Computed values

Hf3SSe5 (R3), +1% biaxial strain in the (0001) plane, other dimensions held
functional: SCAN
hole mass (harmonic mean over directions): 0.619 m_e

W₂TeO₉ (Cmmm), +3% shear deformation between [100] and [001]
functional: WC
hole mass (harmonic mean over directions): 1.767 m_e

TiLi₂TeO₆ (R3), using the Li₂ZrTeO₆ cell parameters
functional: DFT-PBEsol
remark: doubtful: two programs disagree under PBEsol
hole mass (harmonic mean over directions): 4.607 m_e

rutile germanium dioxide, (100)-plane biaxial strain: +1%
functional: DFT (r2SCAN)
hole mass (harmonic mean over directions): 1.323 m_e
energy relative to the unstrained cell: 2.314 meV/atom
mean in-plane stress, positive in tension: 4.404 GPa

Pb₃SSeTe (Imm2)
functional: DFT-PBE
remark: doubtful
hole mass (harmonic mean over directions): 0.554 m_e

cubic strontium zirconate (Pm3̄m), at a pressure of 5 GPa
functional: DFT (LDA)
remark: doubtful
hole mass (harmonic mean over directions): 1.178 m_e

AlGaScN₃ (I4mm), (001)-plane biaxial strain: -2%
functional: MS2
hole mass (harmonic mean over directions): 0.343 m_e
energy relative to the unstrained cell: 11.59 meV/atom
mean in-plane stress, positive in tension: -9.374 GPa

MoW₃S₅Se₃ (Pm), at a pressure of 2 GPa
functional: GFN1-xTB (tight binding)
hole mass (harmonic mean over directions): 0.631 m_e

ordered GaP₀.₂As₀.₈ (I4̄)
functional: mBJ
hole mass (harmonic mean over directions): 0.188 m_e

ordered SnSe₁.₂₅S₀.₇₅ (Cm), (010)-plane biaxial strain: -2%
functional: LAK
hole mass (harmonic mean over directions): 0.714 m_e

ordered Mg₀.₅Zn₀.₅Se (P3m1)
functional: DFT-PBE
hole mass (harmonic mean over directions): 0.347 m_e
shear modulus (Hill average): 19.51 GPa
Young's modulus (Hill average): 51.75 GPa
elastic constant C11: 77.21 GPa
elastic constant C12: 38.39 GPa

VPO5 (C2/m)
functional: DFT-PBEsol
hole mass (harmonic mean over directions): 2.224 m_e

GaIn₂ScO₆ (R3)
functional: DFT-PBE
hole mass (harmonic mean over directions): 2.080 m_e

ZnHg₂Te₃ (C2), (001)-plane biaxial strain: -1%
functional: DFT-PBE
hole mass (harmonic mean over directions): 0.505 m_e
energy relative to the unstrained cell: 0.804 meV/atom
mean in-plane stress, positive in tension: -0.383 GPa

ScYLa₂O₆ (Pm)
functional: DFT-PBE
remark: doubtful
hole mass (harmonic mean over directions): 2.671 m_e

arsenopyrite iron arsenic sulfide
functional: DFT-PBEsol
remark: doubtful
hole mass (harmonic mean over directions): 0.926 m_e